First-principles data

At the r²SCAN level, an As dangling bond (backed by two Ga) with S in place of the As near the interface of Al2O3 on As-terminated GaAs(001) (distance from interface 1 0.7 Å, within GaAs, upper (001) face ending in As and adjoining Al2O3) (remark: one site in one model; shallow levels aren't counted) shows a thermodynamically stable charge state for all Fermi levels in the GaAs gap of 0.00 e.